DFT results

Task: estimate the MEAM (force field) result for CoCu2 in I4/mmm, no. 139 (remark: without LO-TO splitting).
Answer: highest optical phonon frequency at Γ 213 cm^-1

Task: estimate the SevenNet-0+D3(BJ) (machine-learned potential) result for Sn3S4Se2 in C2/m, no. 12 (remark: without LO-TO splitting).
Answer: highest optical phonon frequency at Γ 277 cm^-1

Task: estimate the DFT-PBEsol result for MgScGaO4 in R3m, no. 160 (remark: without LO-TO splitting).
Answer: highest optical phonon frequency at Γ 662 cm^-1

Task: estimate the PET-OMat-S (machine-learned potential) result for Li4Cl3Br in C2/m, no. 12 (remark: without LO-TO splitting).
Answer: highest optical phonon frequency at Γ 380 cm^-1

Task: estimate the MACE-MPA-0+D3(BJ) (machine-learned potential) result for Hf2ZrTi2S10 in C2, no. 5 (remark: without LO-TO splitting).
Answer: highest optical phonon frequency at Γ 340 cm^-1

Q: What does MACE-MPA-0 (machine-learned potential) give for RhPtNiAl3 in Amm2, no. 38 (remark: without LO-TO splitting)?
A: The highest optical phonon frequency at Γ is 326 cm^-1.

Q: What does PET-OMat-S (machine-learned potential) give for Zn5Se4Te in R3m, no. 160 (remark: without LO-TO splitting)?
A: The highest optical phonon frequency at Γ is 227 cm^-1.

Q: What does MACE-MPA-0 (machine-learned potential) give for Mg2PCl in P-6m2 (remark: without LO-TO splitting)?
A: The highest optical phonon frequency at Γ is 306 cm^-1.

Task: estimate the DFT-PBE result for AgCuNiSn in F-43m, no. 216 (remark: without LO-TO splitting).
Answer: highest optical phonon frequency at Γ 173 cm^-1

Q: What does DFT-PBE give for Ni3Zn2Ga in P4/mmm, no. 123 (remark: without LO-TO splitting)?
A: The highest optical phonon frequency at Γ is 237 cm^-1.

Task: estimate the MACE-MPA-0+D3(BJ) (machine-learned potential) result for YNbO4 in P2/c, no. 13 (remark: without LO-TO splitting).
Answer: highest optical phonon frequency at Γ 765 cm^-1
Experimentally, YNbO4 (M fergusonite (monoclinic), C2/c) has a highest zone-centre phonon of 815 cm⁻¹ (powder, Raman-active modes only, Raman spectroscopy).

Q: What does PET-OMat-S+D3(BJ) (machine-learned potential) give for Sb2S2BrI in Pmn2_1, no. 31 (remark: without LO-TO splitting)?
A: The highest optical phonon frequency at Γ is 314 cm^-1.